Relaxed structures from a DFT study of MgZnO2 (Pmc21) with Sn on 6.25% of the Zn sites (1.3×10²¹ cm⁻³); ordered alloy, periodic array of neutral dopants, at the undoped r2SCAN lattice

They can include metastable forms, forms that only their symmetry keeps from distorting, and reference structures, such as a clean host or a free molecule. Many lattices were held, and may come from another functional.

A doped cell (16 Mg, 32 O, 1 Sn and 15 Zn atoms), relaxed in r2SCAN on the undoped crystal's lattice:
64
Lattice="6.5291 5.614 5.1527 -6.5291 -5.614 5.1527 6.5291 -5.614 -5.1527" pbc="T T T"
Sn 8.161 -3.766 -2.688
Zn 4.914 -3.763 -2.561
O 3.277 -4.682 -1.974
O 6.487 -4.73 -1.783
O 1.632 -9.362 -0.224
Zn 1.632 -7.431 -0.116
Mg 0.011 -4.656 -0.007
Mg 3.253 -4.656 -0.007
Zn 4.887 -1.865 -0.004
Zn 1.632 -1.848 0.034
Mg 6.513 -4.679 0.208
Zn 8.161 -1.867 0.157
O 0.028 -6.522 0.629
O 3.237 -6.522 0.629
O 1.632 -3.741 0.584
O 4.85 -3.728 0.59
O -0.003 -0.886 0.624
O 3.267 -0.886 0.624
O 6.495 -0.891 0.589
O 9.828 -0.891 0.589
O 8.161 -3.75 0.684
Mg 6.501 -0.922 2.546
Mg 9.822 -0.922 2.546
Mg 0 -6.531 2.609
Mg 3.265 -6.531 2.609
Zn -1.578 -3.72 2.563
Zn 1.632 -3.728 2.568
Zn 4.843 -3.72 2.563
Mg -0.018 -0.956 2.608
Mg 3.283 -0.956 2.608
Zn 4.88 1.851 2.591
Zn 8.161 1.857 2.591
Zn 8.161 -3.742 2.76
O -3.155 -4.78 3.008
O 6.42 -4.78 3.008
O 8.161 -1.745 3.039
O 1.632 -1.845 3.149
O -1.603 -7.5 3.161
O 0.025 -4.671 3.203
O 3.24 -4.671 3.203
O -1.646 -1.858 3.18
O 4.91 -1.858 3.18
O 6.517 0.932 3.178
O 1.632 -7.431 3.293
O 3.306 0.883 3.37
Mg -3.221 -4.698 4.981
Mg 6.485 -4.698 4.981
Zn 1.632 -1.885 5.134
Zn 4.907 3.749 5.149
Mg -0.003 -4.636 5.166
Mg 3.268 -4.636 5.166
Zn -1.675 -1.883 5.168
Zn 4.939 -1.883 5.168
Mg 3.281 0.935 5.361
O -1.67 -3.773 5.748
O 4.935 -3.773 5.748
O 4.943 1.886 5.742
O 1.632 -3.755 5.76
O -0.011 -0.992 5.752
O 3.275 -0.992 5.752
Mg -0.012 -1.044 7.704
Mg 3.277 -1.044 7.704
O -1.661 -1.886 8.314
O 1.632 -1.877 8.347
